Calculated properties

With HSE06, we obtain for calcite-type CMnO3 (10-11) (outermost layer a half-occupied layer of MnO2, subsurface CO, from the bulk band edges) an ionisation energy of 6.75 eV. Calculations on trigonal intermetallic Ni2Pt7 (10-11) (space group P-31m) (outermost layer NiPt2, subsurface 3 Pt) with r2SCAN yield a mean in-plane tensile surface stress of 2.1 N/m. Calculations on Ni_Mg in orthorhombic MgCuP (magnesium copper phosphide) (space group Pnma) with DD-RSH-CAM yield a (0/−1) CTL above the VBM of 0.23 eV and a (0/−1) CTL below the CBM of 0.27 eV. With r2SCAN, we obtain for the H_i-Sr_Hf associate in ferroelectric orthorhombic HfO2 (remark: the host may rearrange around Sr_Hf–H_i(+1)) a metastable (+1/0) CTL above the VBM of 0.12 eV. Calculations on the (010) surface of Sr2Ni(PO4)2 (space group P21/c) (ending in Sr over O, from the bulk band edges) with HSE06 yield an ionisation energy of 6.29 eV. With r2SCAN, we obtain for V_Zn^{0} in tetragonal intermetallic NdZn11 (space group I41/amd) (8d (0, 0, 0.5), Zn-rich chemical potentials) an energy of formation of 0.52 eV. Calculations on the (100) face of monoclinic AgBi3O6 (silver bismuth oxide) (space group P2/m) (outermost layer a half-occupied layer of O, subsurface Bi) with r2SCAN yield a surface energy σ of 0.51 J/m^2. Calculations on a neutral Zn vacancy in Zn4TeSe3 (space group P-43m) (Zn-rich) with r2SCAN+rVV10 yield an unrelaxed formation energy E_f of 3.44 eV. With r2SCAN with HSE06 band edges, we obtain for Zn_S in trigonal MgZn4S5 (magnesium zinc sulfide) (space group P3m1) (1b site (1/3, 2/3, 0.82)) an unpaired electron number in the q = +2 state of 0.00, an unpaired electron number in the q = +1 state of 1, an unpaired electron number in the q = 0 state of 0.00, an unpaired electron number in the q = -1 state of 1 and an unpaired electron number in the q = -2 state of 0.00. Calculations on Sm on Rb's site in RbSmMo2O8 (space group Pbcn) with r2SCAN with HSE06 band edges (remark: further charges may be stable; 4f levels left out) yield a (+2/+1) CTL above the VBM of 4.23 eV, a (+2/+1) CTL below the CBM of 0.88 eV, a (+1/−1) CTL above the VBM of 4.43 eV, a (+1/−1) CTL below the CBM of 0.68 eV, a (−1/−2) CTL above the VBM of 4.54 eV and a (−1/−2) CTL below the CBM of 0.57 eV. With r2SCAN, we obtain for the (111) surface of YCo2Al10 (space group Cmcm) (ending in Al over 2 Al and, on the other side, ending in Al over Al, Al and Al) an averaged surface energy E_surf of 1.46 J/m^2 and an azimuthally averaged mean surface stress (tensile > 0) of 2.1 N/m. With r2SCAN+rVV10 with HSE06 band edges, we obtain for Ge vacancy in SnGeS3 (space group P21/c) (in the growth that favours it most) (remark: further charges may be stable) a defect formation energy ΔH_D,q (q = +2, E_F = E_V) of 1.27 eV, a defect formation energy ΔH_D,q (q = 0, E_F = E_V) of 2.37 eV, a defect formation energy ΔH_D,q (q = -1, E_F = E_V) of 3.48 eV, a defect formation energy ΔH_D,q (q = -2, E_F = E_V) of 3.68 eV and a defect formation energy ΔH_D,q (q = -4, E_F = E_V) of 5.30 eV.